* Zn2Mg2Cu4Au (Imm2): WC (remark: doubtful: it includes the strain energy of another functional's geometry) formation enthalpy -0.14 eV atom⁻¹
* BiMg8 (I4/mmm), neutral V_Mg defect (next to 2 Bi and 10 Mg), supercell of 72 atoms, under magnesium-rich conditions: SCAN (remark: doubtful: it includes the strain energy of another functional's geometry) E_f 0.65 eV
* Sn3InPt2Sr2 (Cm), (010)-oriented surface, 4.4 Å thick film: PET-MAD-S 1.6 (machine-learned potential) E_surf 0.92 J/m²
* Sr3Au4Al2 (C2/m), Pt substituting for Au (3-fold site), 1 in 12: M06-SX N(E) within ~0.4 eV of EF 0.391 states/eV per atom
* Al2MgO4 spinel (Fd-3m), Ni_Mg defect, site fraction 1/8: PBEsol+DMFT max. long-lived d moment (PM state) 1.903 μB, maximum equal-time d-shell moment 1.930 μB
* Al2Ga3As4Sb (Cm), (010)-oriented surface, 8.2 Å thick film: PBEsol calculated energy band gap 0.86 eV
* Mo5Si3 (C2/c), Cu_Si defect (next to 8 Mo and 2 Si), site fraction 1/12: vdW-DF3-opt2 (remark: doubtful: it includes the strain energy of another functional's geometry) substitution energy 0.98 eV
* V5Sn (Cmmm), (100) surface, 4.3 Å film: v2-sregTM WF 4.75 eV
* ZrNb4Mn5 (P4/mmm), (110) surface, 4.3 Å film: PBEsol WF 4.27 eV
* Ru5Si3 (Pbam), Co_Ru defect (next to 7 Ru and 6 Si), site fraction 1/20: r2SCAN substitution energy 0.14 eV
* Al6Ag2NiCo3 (I4mm): PBEsol formation enthalpy -0.44 eV atom⁻¹
* GaO, (110) film, thickness of about 9 Å, with substitution of the outermost Ga by Al: PBEsol (remark: doubtful: a missing or small moment may come from starting with too little spin, or none) N(E) within ~0.2 eV of EF 0.478 states/eV per atom
* Zn4RbP3 (R-3m), S_P defect (4-fold site), site fraction 1/12: HSE06 (remark: doubtful: it includes the strain energy of another functional's geometry) substitution energy -0.42 eV
* Co2GdGe2 (I4/mmm): r2SCAN N(E) within ~0.4 eV of EF 0.573 states/eV per atom, maximum site-projected spin moment 7.184 μB
* Al4Ca3SrO10 (P1): N12 (remark: doubtful) hole effective mass (harmonic mean over directions) 1.381 m0
* PtBaO3 (P6_3mc): RS-DDH calculated energy band gap 4.00 eV
* In4AlP5 (I-4m2), (100) surface, 6.1 Å film: HSE06 conduction band minimum below the vacuum level 4.50 eV
* LaCaNaF6 (P3), neutral V_F defect (next to 2 Ca, 8 F, 1 La and 1 Na), 27 atoms/cell: HISS calculated largest Eg near the Fermi energy 7.543 eV, calculated E_gap (HOMO-LUMO) 1.717 eV, net spin magnetization integrated over the cell 1 μB, maximum site-projected spin moment 0.083 μB
* BiInSe3 (Pnma), (100) surface, 14.7 Å film: r2SCAN E_surf 0.38 J/m²
* ordered Sr1.5Ca0.5Zn (P4/mmm), (110)-oriented surface, 5.5 Å thick film: PBEsol E_surf 0.51 J/m²
* Pd5Nb4 (I4/mmm), neutral V_Pd defect (next to 4 Nb and 8 Pd), supercell of 27 atoms, under palladium-rich conditions: HSE06 (remark: doubtful: it includes the strain energy of another functional's geometry) E_f 2.23 eV
* Co2Sr3O4Cl2 (I4/mmm), (101)-oriented surface, 11.4 Å thick film: PBEsol (remark: doubtful) N(E) within ~0.2 eV of EF 0.540 states/eV per atom
* In2PtHf6 (P-62m), neutral V_Hf defect (14-fold site), vs. pure elements, 27 atoms/cell: r2SCAN+D3(BJ)-ATM+SOC (remark: doubtful: it includes the strain energy of another functional's geometry) E_f 3.06 eV
* Zn8N4H3F (C222): GLLB-SC calculated energy band gap 1.83 eV
* Cr2Ti3C2N3 (R-3m), neutral V_Ti defect (next to 3 C and 3 N), 40 atoms/cell: OFR2 N(E) within ~0.4 eV of EF 0.432 states/eV per atom, spin polarization ratio near the Fermi energy 40.98 %, net spin magnetization integrated over the cell 18.29 μB, maximum site-projected spin moment 2.402 μB
* VMg2O3 (C2/m), neutral vanadium-on-Mg antisite defect, vs. pure elements, 48 atoms/cell: HSE06 (remark: doubtful: it includes the strain energy of another functional's geometry) E_f 1.72 eV
* Sn6CuAu2Ni3 (P-3m1): PBEsol N(E) within ~0.4 eV of EF 0.430 states/eV per atom
* GaNi4Ta (C2/m): LDA N(E) within ~0.2 eV of EF 0.551 states/eV per atom
* Pd2GeSi (P21), (100) surface, 9.8 Å film: PBEsol WF 4.58 eV
* AlHf4P (P4/mcc): PBEsol wavenumber of the lowest-lying optical phonon at the Brillouin zone centre (negative if imaginary) 90.52 cm^-1
* PtRh3Sr2 (R-3m), neutral Rh_Pt defect, vs. pure elements, 24 atoms/cell: OFR2 (remark: doubtful: it includes the strain energy of another functional's geometry) E_f 1.21 eV
* Cu3Pd13 (Amm2), Pt_Pd defect (site 3 of 7), site fraction 1/26: N12 (remark: doubtful: it includes the strain energy of another functional's geometry) substitution energy -0.12 eV